DFT results

formula  system  method  remark  result
a free-standing (110) film of 8 cation layers cut from monoclinic (P21/c) HfO2  with 5 H2O taken up on each face per 38 Å² cell  one-shot HSE06 on r2SCAN+rVV10 orbitals and geometries  the same calculation in r2SCAN+rVV10 missed its lab check  surface energy (mean of both faces, relative to the crystal and free H2O at 0 K) -0.64 J/m2; E_ads per H2O on the clean slab (negative if exothermic) -1.017 eV
free-standing (010) slab of polar orthorhombic (Pca21) Hf0.5Zr0.5O2 with 6 cation layers  polarization along the c axis, alternating Hf/Zr layers, coverage of 2 NH3 per 27 Å² on each surface  r2SCAN on r2SCAN+rVV10 geometries  not checked against measurements  surface energy (mean of both faces, relative to the crystal and free NH3 at 0 K) 0.49 J/m2; total energy referenced to the bulk monoclinic (P21/c) crystal and isolated NH3 molecules at T = 0 K 189.1 meV per cation; polymorph energy of the bulk from which the slab was cut, measured from the monoclinic (P21/c) bulk 54.6 meV per cation; E_ads per NH3 on the clean slab (negative if exothermic) -1.222 eV
free-standing (111) slab of monoclinic (P21/c) ZrO2 with 8 cation layers  with 4 adsorbed H2O per face in a 49 Å² surface unit cell  one-shot HSE06 on r2SCAN+rVV10 orbitals and geometries  the same calculation in r2SCAN+rVV10 missed its lab check  surface energy (mean of both faces, relative to the crystal and free H2O at 0 K) -0.07 J/m2; E_ads per H2O on the clean slab (negative if exothermic) -1.013 eV
a free-standing (100) film of 6 cation layers cut from brookite (Pbca) TiO2  indexed on a 9.2 × 5.4 × 5.1 Å cell, with 3 H2O taken up on each face per 28 Å² cell  HSE06 on r2SCAN+rVV10 geometries  the same calculation in r2SCAN+rVV10 missed its lab check  surface energy (mean of both faces, relative to the crystal and free H2O at 0 K) -0.41 J/m2; E_ads per H2O on the clean slab (negative if exothermic) -0.811 eV